Calculated properties

Crystal	Symmetry	Case	Theory	Remark	Result
Cu2Ga2Se3Te	C2	-	PBEsol	-	average volume per atom 23 Å3/atom
Be4IrGa	F-43m	-	PBEsol	-	polycrystalline Poisson's ratio ν (Hill average) 0.207; longitudinal sound speed in the polycrystalline material 6.552 km/s; transverse acoustic velocity vT in polycrystalline form 3.981 km/s; ΘD (elastic) 619.1 K
HfZr3Pd2	P4mm	-	HSE06	-	bulk modulus B 131 GPa
Pb3ZnS4	P4/mmm	on the lattice of Pb3SnS4	PBEsol	-	lowest zone-center optical phonon frequency (negative if imaginary) -148.2 1/cm
ZrIrCoAl	F-43m	-	HSE06	-	formation energy -1.0 eV atom⁻¹
YInCO	R-3m	-	r²SCAN	-	lowest zone-center optical phonon frequency (negative if imaginary) 67.09 1/cm
YAuZnIn	F-43m	in the ScAuZnIn lattice	PBEsol	-	intrinsic resistivity at 300 K 12 μΩ·cm
RbNaMg2As2	P4mm	-	HSE06	-	theoretical direct band gap 1.533 eV
MnCo2CuN	P4/mmm	-	HSE06	-	average volume per atom 11 Å3/atom
NaCaLaCl6	P3	-	SCAN	doubtful: it includes the strain energy of another functional's geometry	formation energy -2.6 eV atom⁻¹
AgSc2AsSe2	I-4m2	-	MS0	-	average volume per atom 28 Å3/atom
MgCu2GeTe4	I-42m	+4.5% biaxial strain in (001), no Poisson relaxation	r²SCAN	-	lowest zone-center optical phonon frequency (negative if imaginary) 55.94 1/cm
CsLiSnBr4Cl2	C2	-3% biaxial strain in the (001) plane	r²SCAN	without LO-TO splitting	top zone-centre optical mode 305 1/cm
HfRhCuAl	F-43m	-	HSE06	-	average volume per atom 15 Å3/atom
Ti2V3C4	C2/m	-	r²SCAN	without LO-TO splitting	top zone-centre optical mode 747 1/cm
silver aluminum selenide (AgAlSe2)	P3m1	uniaxial strain ε = -0.75% along [1-100]	PBEsol	without LO-TO splitting	top zone-centre optical mode 363 1/cm
orthorhombic zinc tin nitride	Pna2_1	-	PBEsol	-	formation energy -0.1 eV atom⁻¹
Ge3Se2Te	P2_1/m	-	r²SCAN	-	formation energy -0.1 eV atom⁻¹
Cd3MgSe4	I-42m	-	HSE06	-	formation energy -0.9 eV atom⁻¹
defect chalcopyrite magnesium gallium selenide	-	-	PET-MAD-S 1.6 (machine-learned potential)	-	Hill-averaged shear modulus GH 22.03 GPa; aggregate Young's modulus Y (VRH) 55.19 GPa; C11 54.65 GPa; C12 22.78 GPa; C13 31.05 GPa; C33 56.90 GPa
LaRhNi	Imma	-	PBEsol	-	density of states N(E) averaged over approximately EF ± 0.2 eV 0.660 states/eV per atom; Hill-averaged shear modulus GH 38.21 GPa; aggregate Young's modulus Y (VRH) 104.8 GPa; direction-averaged Drude plasma frequency 3.451 eV; directionally averaged resistivity–mean free path product 14.18 10⁻¹⁶ Ω m²; polycrystalline Poisson's ratio ν (Hill average) 0.372
CdSnZn2Te4	C2/m	-	BLYP	-	theoretical electronic band gap 0.0 eV
Lu3TeS2	P-3m1	-	PBEsol	-	C33 135.7 GPa; C44 71.17 GPa; direction-averaged Drude plasma frequency 4.265 eV; intraband plasma energy for polarisation parallel to the basal plane 4.605 eV; ωp ∥ c 3.487 eV; directionally averaged resistivity–mean free path product 15.76 10⁻¹⁶ Ω m²
SrPbHf2O6	Imm2	uniaxial strain ε = -1% along [001]	r²SCANh	-	theoretical direct band gap 4.871 eV